Σ3 (111) symmetric tilt grain boundary about [1-10] in CsCl-type RuAl, uniaxial strain normal to the GB at 0 K (transverse lattice clamped), 28-site supercell, 4.2 Å minimum lateral extent, 12 Å between boundaries, 450 eV cutoff, strain measured from the clean bicrystal by DFT-r2SCAN (remark: not fully relaxed) => largest inscribed sphere radius at 18% strain, with atoms treated as points 3.0 Å, peak sideways sliding between neighbouring atoms at ε = 18% 0.2 Å
Ta solute occupying a host-atom site in the Σ5 (210)/[001] symmetric tilt GB of fcc Cu, boundary decorated with one Ta atom per 0.14 nm², elongated along its normal at 0 K with the cross-section held fixed, bicrystal cell of 30 sites, smallest width 3.6 Å, interboundary distance 12 Å, strain computed from the undecorated bicrystal's length by DFT-r2SCAN (remark: not fully relaxed) => largest inscribed sphere radius at 30% strain, with atoms treated as points 2.8 Å, peak sideways sliding between neighbouring atoms at ε = 30% 0.3 Å